the aqueous conversion of [Ca(OH)(H2O)6]⁺ (capped trigonal prismatic, singlet) to [Ca(OH)(H2O)5]⁺ (octahedral, singlet), balanced by liquid water by r2SCAN-D4/SMD//B3LYP-D4 with no outer waters (remark: not checked against measurements) → standard Gibbs energy change at 25 °C -0.3 kJ/mol